[r²SCAN+D3(BJ)] orthorhombic Hf3ZrN2 (Amm2): cell volume per atom = 15.4 A^3/atom
[SCAN] trigonal Al2AsSb (P3m1): calculated direct band gap = 0.680 eV